{"formula": "hydroxylated wurtzite ZnO(0001), with 5.6 bridging OH per nm²", "case": "surface Zn atom (bonded to 3 O, and to N of the adsorbate; 1.2 Å below the adsorbate-free surface's top heavy atom) beside intact adsorbed SiMe3(NMe2), coverage 0.92 per nm²", "xc": "PBEsol ΔSCF on r2SCAN+rVV10 geometries", "remark": "its lab check passed, but had no case like this; the slab has an unscreened polarization field; the slab's own field lowers the top's lines by roughly 0.2 eV against the substrate's; a bond of the surface opens", "core-level Zn 2p3/2 binding-energy shift (relative to the substrate's own line) [eV]": 0.62}